{"formula": "Ar at the Cu(111)/TiN(111) coincidence interface with N-terminated TiN", "case": "one solute atom per 0.66 nm², with TiN strained -2.4% and -2.4% to fit a 4:3 surface-cell match at 30° rotation", "xc": "DFT (r2SCAN)", "remark": "not checked against measurements; an idealized interface, with no sites tried inside the TiN", "ΔE_seg (free surface) for a solute moving from a bulk Cu substitutional site onto the TiN fracture surface, negative if bound [eV]": -6.02}